compound; symmetry; system; method; remark; result
La3CuGeSe7; P63; Mg on Cu's site; HSE; further charges may be stable; "(+/0) defect level above the top of the valence band 2.11 eV; (+/0) defect level below the bottom of the conduction band 0.03 eV"
Y3CuSiS7; P63, No. 173; Cu-on-Y antisite defect; DD-RSH-CAM; further charges may be stable; "(-/2-) defect level above the top of the valence band 2.08 eV; (-/2-) defect level below the bottom of the conduction band 1.04 eV"
wolframite-type scandium tantalate; -; Ta vacancy defect; r2SCAN with HSE06 band edges; further charges may be stable; "(0/-) defect level above the top of the valence band 2.16 eV; (0/-) defect level below the bottom of the conduction band 3.64 eV; (-/2-) defect level above the top of the valence band 2.41 eV; (-/2-) defect level below the bottom of the conduction band 3.39 eV; (2-/5-) defect level above the top of the valence band 2.58 eV; (2-/5-) defect level below the bottom of the conduction band 3.22 eV"
Mg2SnGeP4; I-4, No. 82; substitutional O impurity at the P site; r2SCAN with HSE06 band edges; -; "(+/0) defect level above the top of the valence band 0.75 eV; (+/0) defect level below the bottom of the conduction band 1.53 eV; (0/-) defect level above the top of the valence band 1.17 eV; (0/-) defect level below the bottom of the conduction band 1.11 eV"
silver orthoborate (Ag3BO3); R-3c, No. 167; O vacancy defect; DD-RSH-CAM; further charges may be stable; "(2+/+) defect level above the top of the valence band 1.61 eV; (2+/+) defect level below the bottom of the conduction band 1.32 eV; (+/0) defect level above the top of the valence band 1.76 eV; (+/0) defect level below the bottom of the conduction band 1.17 eV"
rhombohedral YOF; R-3m; Mn on Y's site; HSE; -; "(-/2-) defect level above the top of the valence band 6.48 eV; (-/2-) defect level below the bottom of the conduction band 0.16 eV"
Na3DyCl6; P21/c, No. 14; substitutional Mg impurity at the Na site; HSE; "further charges may be stable; 4f levels left out"; "(+/-) defect level above the top of the valence band 6.07 eV; (+/-) defect level below the bottom of the conduction band 0.69 eV"
Ca4Si2O7F2; P21/c; P on Si's site, site 4e at 0.35 0.69 0.88; HSE; -; "(+/-) defect level above the top of the valence band 5.10 eV; (+/-) defect level below the bottom of the conduction band 1.35 eV"
monoclinic Bi2Te2O5(TeO3)2; -; substitutional F impurity at the O site, atomic position 4e: 0.06, 0.65, 0.34; HSE; -; "(+/-) defect level above the top of the valence band 2.75 eV; (+/-) defect level below the bottom of the conduction band 1.31 eV"
TbPtSb; F-43m, No. 216; substitutional Te impurity at the Sb site; DD-RSH-CAM; "further charges may be stable; 4f levels left out"; "(+/0) defect level above the top of the valence band 0.69 eV; (+/0) defect level below the bottom of the conduction band 0.00 eV"
MgSiAsP; I212121, No. 24; substitutional Fe impurity at the Mg site; r2SCAN with HSE06 band edges; -; "(+/0) defect level above the top of the valence band 0.45 eV; (+/0) defect level below the bottom of the conduction band 1.44 eV; (0/-) defect level above the top of the valence band 1.67 eV; (0/-) defect level below the bottom of the conduction band 0.22 eV"
monoclinic zirconia; P21/c, No. 14; Ga-Si pair (Ga_Zr–Si_Zr); HSE; "the host may rearrange around Ga_Zr–Si_Zr(+1); the host may rearrange around Ga_Zr–Si_Zr(+2)"; "(2+/+) defect level above the top of the valence band 0.30 eV; (2+/+) defect level below the bottom of the conduction band 4.91 eV"
beta-silicon nitride; P63/m, No. 176; vacancy-H pair (Vac_N–H_i); PBE0; "v_N–H_i(-4) may not be converged; at or just beyond a band edge in HSE06"; "(3-/4-) defect level above the top of the valence band 6.29 eV; (3-/4-) defect level below the bottom of the conduction band 0.24 eV"
RbYS2; R-3m, No. 166; substitutional Cr impurity at the Y site; HSE; -; "(2+/0) defect level above the top of the valence band 0.34 eV; (2+/0) defect level below the bottom of the conduction band 2.93 eV; (0/-) defect level above the top of the valence band 2.31 eV; (0/-) defect level below the bottom of the conduction band 0.96 eV"
La4Bi2S9; Pnma; F on S's site, site 4c at 0.5 0.25 0.61; r2SCAN+rVV10 with HSE06 band edges; -; "(+/-) defect level above the top of the valence band 1.30 eV; (+/-) defect level below the bottom of the conduction band 0.40 eV"
Pb6B10O21; P-1, No. 2; Pb interstitial; r2SCAN with HSE06 band edges; -; "(-/2-) defect level above the top of the valence band 3.46 eV; (-/2-) defect level below the bottom of the conduction band 0.90 eV"